crystal, space group, system, expt., theory, remark, result
MgCdZnS3, "R3m, rhombohedral", "ε_[11-20] = +1%, uniaxial", -, HSE12s, -, theoretical lowest direct bandgap 2.949 eV
YAgNiB2C, "I-4m2, tetragonal", -, -, DFT (r2SCAN), -, out-of-plane (c-axis) ρλ product 16.45 10⁻¹⁶ Ω m²
Cs2FCl, "R-3m, rhombohedral", -, -, DFT-PBEsol, -, theoretical lowest direct bandgap 5.036 eV
In2Al2NSb3, "Pmm2, orthorhombic", -, -, PET-OMat-S (machine-learned potential), -, bulk modulus B0 50 GPa
La3FeRu2Co6, "C2/m, monoclinic", -, -, hybrid DFT (HSE06), -, theoretical energy band gap 0.0 eV
half-Heusler HfPdSn, "F-43m, cubic", -, -, hybrid DFT (HSE06), -, theoretical lowest direct bandgap 1.775 eV
In2GaAl3Sb6, "P31m, trigonal", -, -, DFT (r2SCAN), -, conduction-band effective mass 0.08 m0
B1 magnesium selenide, -, biaxially strained by +1.5% in the (110) plane, "unstrained MgSe (rock salt, Fm-3m): density = 4.21 g/cm³", DFT (r2SCAN), -, ρ 4.114 g cm⁻³; mean nearest-neighbour distance 2.742 Å; minimum first-shell coordination distance d_min of Mg 2.742 Å; longest Mg bond length in the first coordination shell 2.773 Å; ε⊥ (normal to the (110) plane) -0.767 %
Sr3STe2, "I4/mmm, tetragonal", -, -, hybrid DFT (HSE06), -, theoretical energy band gap 2.5 eV
FeCo2AlC, "P4/mmm, tetragonal", -, -, DFT (LDA), -, magnetic moment 0.1 μB per atom
HfPtNiZn, "F-43m, cubic", -, -, PET-OMat-S (machine-learned potential), without LO-TO splitting, ω_max(Γ) 159 cm-1
ZrAgGa2, "P4/mmm, tetragonal", under 3 GPa pressure, -, rev-vdW-DF2, -, average volume per atom 17 A^3/atom